ZrMoSi (Pnma, No. 62)
functional: PBEsol
DOS within ~0.4 eV of E_F: 0.474 states/eV per atom